Calculated properties

InGaZnO₄ quenched into the amorphous state at 270 K ps⁻¹, O atom (bonded to 1 In and 3 Zn at 1.93 to 2.34 Å), defect-free quenched configuration #6 by HSE06 on r2SCAN geometries (remark: such values missed their lab check; a learned potential made the glass) -> C_Q (e²qQ/h) of ¹⁷O 2.70 MHz